Simulation summary

| formula | space group | system | method | D(E) averaged from about 0.4 eV below to about 0.4 eV above E_F [states/eV per atom] |
|---|---|---|---|---|
| HfZrSiGeSe8 | I-4 | 1 + 1 superlattice | r2SCAN meta-GGA | 0.196 |
| Hf₄S₂Se₅Te | P3m1, no. 156 | - | HSE06+D3(BJ) | 0.124 |
| Ti2CoAl2 | I4mm | - | LAK | 0.714 |
| IrGaSi | P2/m | 1 + 1 superlattice | vdW-DF-C09 | 0.334 |